Simulation summary

* GaAl$_3$As$_4$ (P2/m): GGA-PBEsol near-Fermi-level density of states (DOS, window half-width ≈ 0.4 eV) 0.317 states/eV per atom
* dimagnesium titanate (Mg$_2$TiO$_4$) (P$\bar{3}$m1), +3% [1$\bar{1}$00]/[0001] shear strain: RS-DDH calculated minimum vertical band gap 7.248 eV